DFT results

Calculations on F in-diffusion at Rh(211) (stepped surface) (weakest-bound F_ads of 4 per cell (5.6 atoms nm⁻²), starting in the first 2.15 Å below the surface and ending 2.15–4.3 Å below it, both at minimum-energy sites, coadsorbates staying on the surface) with rev-vdW-DF2 (remark: not checked against measurements; metastable, as a structure with a displaced host atom lies lower; the saddle leads to a state with a displaced host atom; not the effective barrier, as the route passes a lower minimum that would trap the atom) yield a saddle-point energy relative to the initial site, ZPE not included of 0.67 eV.

Calculations on an O atom (bonded to 2 In and 1 Ga at 1.83 to 2.19 Å) in amorphous 3:1:1 indium-gallium-zinc oxide (defect-free, melt-quenched sample 5) with HSE06 on r2SCAN geometries (remark: such values missed their lab check; a learned potential made the glass) yield a ¹⁷O quadrupolar coupling constant C_Q of 5.12 MHz.